Compound, Space group, Functional, Remark, Energy relative to the composition-weighted average of PbSe and GeSe in their P63/mmc forms [meV per atom]
Pb5GeSe6, P-62m, DFT-HSE06, doubtful: the cell and its end members may not have kept one structure, 14.45